TbCuB5O10 in Ibam was studied in r2SCAN+U, where its O 2p orbital occupancy per atom equals 4.9 and its occupied O 2p band center relative to the valence band maximum equals -3.58 eV.
Within r2SCAN+U, Ni<sub>2</sub>ZnAgF<sub>8</sub> in C2/m is found to have a single-crystal elastic constant C11 of 203 GPa, a single-crystal elastic constant C12 of 32.2 GPa, a single-crystal elastic constant C13 of 102 GPa, a single-crystal elastic constant C22 of 177 GPa, a single-crystal elastic constant C23 of 85.2 GPa and a single-crystal elastic constant C33 of 181 GPa.
CeMnNi4 in F-43m was studied in r²SCAN, where its average Bader volume of Ce equals 17.5 Å3, its average Bader volume of Mn equals 13.1 Å3 and its average Bader volume of Ni equals 13.0 Å3.
CaNiSbO<sub>9</sub>P<sub>2</sub> in Pnma was studied in HSE06, where its maximum absolute site-projected moment within Ni spheres equals 1.75 Bohr magnetons, its maximum absolute site-projected moment within O spheres equals 0.14 Bohr magnetons and its maximum absolute site-projected moment within Sb spheres equals 0.12 Bohr magnetons.
K<sub>6</sub>Se<sub>2</sub>O<sub>9</sub> in P4<sub>1</sub>2<sub>1</sub>2 was studied in r²SCAN, where its hole effective mass along the c axis equals 28 m_e.
Within HSE06, RbSbO<sub>5</sub>H<sub>4</sub> in P-1 is found to have a theoretical lowest direct bandgap of 5.43 eV, a theoretical band gap in the presence of spin-orbit coupling of 5.41 eV and a theoretical min. direct gap (incl. SOC) of 5.43 eV.
Within r²SCAN, In<sub>7</sub>Ag<sub>5</sub>Ba in Imm2 is found to have a Ba 5p orbital occupancy per atom of 5.9, a band center ε_5p − E<sub>F</sub> of occupied Ba states of -13.81 eV, an Ag 4d orbital occupancy per atom of 9.8, a band center ε_4d − E<sub>F</sub> of occupied Ag states of -5.22 eV, an In 5s orbital occupancy per atom of 1.3 and a band center ε_5s − E<sub>F</sub> of occupied In states of -5.40 eV.
LiRuIn2 in Fm-3m was studied in r²SCAN, where its interband ε<sub>2</sub> at 0.5 eV equals 40, its interband ε<sub>2</sub> at 0.75 eV equals 36, its interband ε<sub>2</sub> at 1 eV equals 20, its interband ε<sub>2</sub> at 1.25 eV equals 18, its interband ε<sub>2</sub> at 1.5 eV equals 18 and its interband ε<sub>2</sub> at 2 eV equals 13.
Within r2SCAN+rVV10, NdPr<sub>2</sub>Cs<sub>3</sub>Se<sub>6</sub> in C2/m is found to have an energy offset between the first and second valence bands of 0.00 eV.
Within r²SCAN, Ni<sub>12</sub>Sr<sub>2</sub>P<sub>7</sub> in P-6 is found to have a bare intraband plasma frequency ħω_p of 2.50 eV, a lowest principal unscreened plasma frequency of 1.63 eV, a lowest-energy plasmon of 18.54 eV, a plasmonic quality factor −ε<sub>1</sub>/ε<sub>2</sub> at 633 nm of 0.27, a solar absorptance α<sub>s</sub> (opaque) of 43 % and a daylight transmittance of a 10 nm film of 34 %.
Within r²SCAN, Sc<sub>3</sub>Ge<sub>2</sub> in R-3 is found to have a Sc 3d orbital occupancy per atom of 1.8, a band center ε_3d − E<sub>F</sub> of occupied Sc states of -1.77 eV, a Ge 4s orbital occupancy per atom of 1.4, a band center ε_4s − E<sub>F</sub> of occupied Ge states of -8.62 eV, a Ge 4p orbital occupancy per atom of 3.4 and a band center ε_4p − E<sub>F</sub> of occupied Ge states of -2.43 eV.
Within r²SCAN, Au<sub>5</sub>AgSi in P4/mmm is found to have an average Bader volume of Ag of 15.6 Å3, an average Bader volume of Au of 19.5 Å3 and an average Bader volume of Si of 10.4 Å3.
Within r2SCAN with spin–orbit coupling, ZrTiIr2Sb2 in Pm is found to have a VB spin splitting of 0.00 meV and a conduction-band spin splitting of 0.00 meV.
Within HSE06, Pb<sub>2</sub>OICl in Cmme is found to have a theoretical lowest direct bandgap of 3.21 eV, a theoretical band gap in the presence of spin-orbit coupling of 2.36 eV and a theoretical min. direct gap (incl. SOC) of 2.82 eV.
Within r2SCAN shifted to the HSE06 gap, CsK3Zn2H8 in P-3m1 is found to have a n<sub>∞</sub> of 1.66, a high-frequency relative permittivity of 2.75, a 589 nm refractive index of 1.70, an optical anisotropy Δn in the long-wavelength limit of 0.032, a birefringence at 589 nm of 0.042 and an Abbe number (ν<sub>d</sub>) of 21.
Within r2SCAN+U, Ac2CoScO6 in C2/m is found to have a Co 3d orbital occupancy per atom of 7.1, an occupied Co 3d band center relative to the valence band maximum of -1.86 eV, a Sc 3d orbital occupancy per atom of 1.2, an occupied Sc 3d band center relative to the valence band maximum of -2.80 eV, an Ac 6d orbital occupancy per atom of 1.0 and an occupied Ac 6d band center relative to the valence band maximum of -2.61 eV.
Within r2SCAN shifted to the HSE06 gap, VGa<sub>2</sub>KO<sub>6</sub> in C2/c is found to have a refractive index for 589 nm light polarised at an angle of 35° to the a-axis of 1.86, a refractive index n<sub>b</sub> at 589 nm of 1.87 and an index of refraction at 589 nm for light polarized 11° from the c-axis of 1.87.
Within r2SCAN+rVV10 shifted to the HSE06 gap, OsBr<sub>2</sub>Cl<sub>2</sub> in Cmmm is found to have a theoretical onset energy in excess of the band gap E<sub>g</sub> of 0.27 eV, an optical absorption edge at 10 μm⁻¹ (direct transitions only) of 2.46 eV, an α<sub>dir</sub>(589 nm) of 1.8 per μm and an ideal solar conversion efficiency of a 0.5 micron thick PV cell without phonon-assisted absorption of 18.3 %.
Within r²SCAN, Ag<sub>5</sub>As in Cmmm is found to have a single-crystal elastic constant C44 of 30.1 GPa, a single-crystal elastic constant C55 of 41.2 GPa and a single-crystal elastic constant C66 of 29.0 GPa.
Within r2SCAN+rVV10, LiBaPmSe3 in P21/m is found to have a ΔH<sub>f</sub> of -2.09 eV atom⁻¹.
Al<sub>4</sub>AuSrGe<sub>2</sub> in R-3m was studied in r²SCAN, where its Ge 4p orbital occupancy per atom equals 3.5 and its band center ε_4p − E<sub>F</sub> of occupied Ge states equals -2.54 eV.
SnP<sub>2</sub> in Pa-3 was studied in r²SCAN, where its volume per atom equals 21.1 A^3/atom.
Ba2IrNbO6 in Fm-3m was studied in r2SCAN shifted to the HSE06 gap, where its optical absorption edge at 10 μm⁻¹ (direct transitions only) equals 3.90 eV, its α<sub>dir</sub>(589 nm) equals 0.00 per μm and its ideal solar conversion efficiency of a 0.5 micron thick PV cell without phonon-assisted absorption equals 1.2 %.
GaCaB<sub>3</sub>O<sub>7</sub> in Cmme was studied in r²SCAN, where its Ga 4s orbital occupancy per atom equals 0.5, its occupied Ga 4s band center relative to the valence band maximum equals -6.19 eV, its Ga 4p orbital occupancy per atom equals 0.8, its occupied Ga 4p band center relative to the valence band maximum equals -4.16 eV, its B 2p orbital occupancy per atom equals 1.0 and its occupied B 2p band center relative to the valence band maximum equals -5.43 eV.